Calculated properties

At the DFT-PBEsol level, zinc-blende BP (F-43m) (at 20 GPa) shows a directional harmonic mean hole mass ⟨1/m$_{h}$*⟩⁻¹ of 0.279 m_0, a G$_{H}$ of 184.7 GPa, a Hill-averaged Young's modulus of 441.0 GPa, an elastic stiffness c11 of 429.8 GPa and an elastic stiffness c12 of 145.6 GPa. When BP (F-43m) at ambient pressure is measured, the shear modulus is 136 GPa, the Young's modulus is 324 GPa and the C12 is 100 GPa (293 K). When BP (zincblende, F-43m) at ambient pressure is measured, the C11 is 315 GPa.
At the WC level, half-Heusler HfPtGe shows a directional harmonic mean hole mass ⟨1/m$_{h}$*⟩⁻¹ of 0.327 m_0.
According to DFT-PBEsol, InBPSb (R3m, no. 160) ((0001) biaxial strain, ε = -1.5%) (remark: doubtful: the gap is so narrow that the bands may be inverted) has a directional harmonic mean hole mass ⟨1/m$_{h}$*⟩⁻¹ of 0.166 m_0.
According to optB88-vdW, BN (P-6m2) (-1.5% biaxial strain in the (0001) plane) (remark: doubtful) has a directional harmonic mean hole mass ⟨1/m$_{h}$*⟩⁻¹ of 0.913 m_0.
At the DFT-PBEsol level, spinel Mg$_{2}$GeO$_{4}$ ((001) biaxial strain, ε = +0.75%) (remark: doubtful) shows a directional harmonic mean hole mass ⟨1/m$_{h}$*⟩⁻¹ of 0.890 m_0.
According to LAK, Li$_{2}$PdO$_{2}$ (Immm, no. 71) (uniaxially strained by -2.25% along [010], zero transverse strain) (remark: doubtful) has a directional harmonic mean hole mass ⟨1/m$_{h}$*⟩⁻¹ of 1.542 m_0.
At the DFT-PBEsol level, chalcopyrite LiGaSe$_{2}$ shows a directional harmonic mean hole mass ⟨1/m$_{h}$*⟩⁻¹ of 0.429 m_0, a G$_{H}$ of 17.03 GPa, a Hill-averaged Young's modulus of 44.56 GPa, an elastic stiffness c11 of 54.37 GPa and an elastic stiffness c12 of 25.73 GPa.
At the DFT-PBE level, YGaN$_{2}$ (P3m1, no. 156) ((0001) biaxial strain, ε = -3%) shows a directional harmonic mean hole mass ⟨1/m$_{h}$*⟩⁻¹ of 1.750 m_0, a strain-induced change in total energy of 14.74 meV per atom and a direction-averaged in-plane stress σ$_{ip}$ (positive for tension) of -5.396 GPa.
According to DFT-r2SCAN, GaAlP2 (P-4m2) (+1% biaxial strain in the (001) plane) has a directional harmonic mean hole mass ⟨1/m$_{h}$*⟩⁻¹ of 0.314 m_0, a strain-induced change in total energy of 1.726 meV per atom and a direction-averaged in-plane stress σ$_{ip}$ (positive for tension) of 1.392 GPa.
At the DFT-PBEsol level, α-GeTe (R3m) (+1.6% biaxial strain in the (0001) plane) (remark: doubtful) shows a directional harmonic mean hole mass ⟨1/m$_{h}$*⟩⁻¹ of 0.072 m_0. In experiments on GeTe (R3m), the hole mass is 0.3 m_e (2e+20 carriers per cm³, density-of-states).
According to PW91, 3C-SiC (F-43m) (at 20 GPa) has a directional harmonic mean hole mass ⟨1/m$_{h}$*⟩⁻¹ of 0.530 m_0. Experiment gives SiC (3C, F-43m) at ambient pressure a hole mass of 0.45 m_e.
At the DFT-PBEsol level, tetragonal perovskite PbTiO$_{3}$ ((001) biaxial strain, ε = +2%) shows a directional harmonic mean hole mass ⟨1/m$_{h}$*⟩⁻¹ of 0.486 m_0, a G$_{H}$ of 28.50 GPa, a Hill-averaged Young's modulus of 77.91 GPa, an elastic stiffness c11 of 234.9 GPa and an elastic stiffness c12 of 94.19 GPa. When unstrained PbTiO3 (P4mm) is measured, the Young's modulus is 81 GPa (298 K) and the C11 is 235 GPa (single crystal, Brillouin scattering). When unstrained PbTiO3 (tetragonal, P4mm) is measured, the C12 is 90 GPa.